r2SCAN meta-GGA gives PdBi2 in Cmce an E_form of -0.1 eV per atom.
r2SCAN meta-GGA gives tetragonal Th₂SbN₂ in I4/mmm, #139 an E_form of -1.8 eV per atom.
r2SCAN meta-GGA predicts that Li4BaTe3 in R-3m has an E_form of -1.4 eV per atom.
DFT (PBE) gives tetragonal BiSnAlBa in I4/mmm, #139 an E_form of -0.4 eV per atom.
r2SCAN meta-GGA predicts that SrCa2SiH2 in Pnma has an E_form of -0.6 eV per atom.
r²SCAN+rVV10 gives orthorhombic Sc₂CuKS₄ in Cmcm, #63 an E_form of -1.8 eV per atom.
r²SCAN+rVV10 predicts that rhombohedral SnTe₂S₆ in R-3, #148 has an E_form of -0.1 eV per atom.
r2SCAN meta-GGA gives triclinic EuH₄B₂O₂ in P1, #1 an E_form of -1.3 eV per atom.
DFT (PBE) gives V5Si3 in P63/mcm an E_form of -0.5 eV per atom. In experiments on V5Si3 (I4/mcm), the formation enthalpy is -393 kJ/mol (298 K).
r²SCAN+rVV10 gives Pt3Tl2Sb in P-6m2 an E_form of -0.1 eV per atom.
r2SCAN meta-GGA predicts that trigonal RhKTe₂ in P-3m1, #164 has an E_form of -0.8 eV per atom.
r²SCAN+U gives orthorhombic MnO in Pmmn, #59 an E_form of -1.9 eV per atom. Experimentally, MnO (cubic, Fm-3m) has a formation enthalpy of -385 kJ/mol (298 K).